An O atom (of a hydroxyl; neighbours Zn at 1.98 Å (which has 4 O), In at 2.06 Å (5 O); H at 0.985 Å; 0.99 Å from the defect) at interstitial H (charge +1; as a hydroxyl; nearest metals Zn at 2.3 Å, Ga at 2.5 Å, Zn at 2.5 Å, In at 2.6 Å and Zn at 2.9 Å) in amorphous In-Ga-Zn oxide (In:Ga:Zn = 1:1:4) (1 eV broadening, energy scale calibrated to ZnO's measured peak) was studied in r2SCAN with a full core hole (remark: not checked against measurements; a learned potential made the glass; includes a lasting rearrangement of the glass), where its peak cross-section of the O K-edge absorption (1st of 2 peaks) equals 0.90 Mb and its peak cross-section of the O K-edge absorption (2nd of 2 peaks) equals 1.24 Mb.